Calculated properties

We ran HSE06 on a vanadium atom occupying a niobium lattice site in LaNb₂Al₄ in I4/mmm (1 out of 8) and found that its substitution energy is 0.51 eV.

We ran MN12-SX on Ga₂Al₅P₅As₂ in Cm and found that its computed widest DOS gap near the Fermi level EF is 2.052 eV and its computed HOMO-LUMO gap is 2.052 eV.

When a neutral yttrium vacancy defect in La₂Y₂Sn₂O in I4/mmm (35-site supercell) is calculated with PBEsol, the average DOS within approximately ±0.4 eV of the Fermi level is 0.713 states/eV per atom.

When a (112̄0) slab of cesium hexafluoroaurate in R3̄ (8.0 Å thick layer) is calculated with HISS, the E_vac − E_CBM is 5.88 eV.

When the (001) surface of IrPTe in P213 (15.1 Å film) is calculated with PBEsol, the E_vac − E_CBM is 4.67 eV.

We ran HSE06 on BeHg3Te4 in P-43m and found that its computed widest DOS gap near the Fermi level EF is 0.843 eV and its computed HOMO-LUMO gap is 0.843 eV.

When a potassium atom occupying a rubidium lattice site in alpha-rubidium azide (1 out of 8) is calculated with PBEsol, the substitution energy is 0.02 eV.

When Bi substituting for Zr (6-fold site) in Zr3AlC2 MAX phase in P63/mmc (1 in 18) is calculated with PBEsol, the substitution energy is 7.19 eV.